DFT results

EuVO4 (I41/amd)
functional: HSE
calculated minimum direct band gap: 3.43 eV

CoInGa<sub>2</sub>O<sub>6</sub> (C2/c)
functional: r2SCAN+U
calculated minimum direct band gap: 1.83 eV

Cu<sub>2</sub>CdGeTe<sub>2</sub>Se<sub>2</sub> (Fmm2)
functional: HSE
calculated minimum direct band gap: 0.62 eV
calculated E<sub>g</sub> (with SOC): 0.50 eV
calculated SOC-corrected minimum direct gap: 0.50 eV

K<sub>2</sub>MoOS<sub>3</sub> (Pnma)
functional: HSE
calculated minimum direct band gap: 2.45 eV
calculated E<sub>g</sub> (with SOC): 2.44 eV

LuMoO4Br (P-1)
functional: r²SCAN
calculated minimum direct band gap: 2.52 eV

C15H21BrO2 (P21)
functional: r2SCAN+rVV10
calculated minimum direct band gap: 4.24 eV

CsNa2CuCl4 (Cmcm)
functional: HSE
calculated minimum direct band gap: 4.32 eV
calculated E<sub>g</sub> (with SOC): 4.24 eV

Cs2Ni3S4 (Fmmm)
functional: HSE
calculated minimum direct band gap: 2.80 eV
calculated E<sub>g</sub> (with SOC): 2.41 eV

FrSc(SeO<sub>4</sub>)<sub>2</sub> (P-3)
functional: HSE
calculated minimum direct band gap: 6.32 eV
calculated E<sub>g</sub> (with SOC): 6.15 eV
calculated SOC-corrected minimum direct gap: 6.24 eV

Pb<sub>3</sub>Si<sub>2</sub>B<sub>6</sub>O<sub>16</sub> (P-1)
functional: HSE
calculated minimum direct band gap: 5.29 eV
calculated E<sub>g</sub> (with SOC): 4.79 eV
calculated SOC-corrected minimum direct gap: 4.79 eV

Ra<sub>2</sub>VBr<sub>6</sub> (P2<sub>1</sub>/c)
functional: HSE
calculated minimum direct band gap: 4.20 eV
calculated E<sub>g</sub> (with SOC): 4.14 eV

CuGa2Te3I (Cm)
functional: HSE
calculated minimum direct band gap: 1.37 eV
calculated E<sub>g</sub> (with SOC): 1.14 eV
calculated SOC-corrected minimum direct gap: 1.25 eV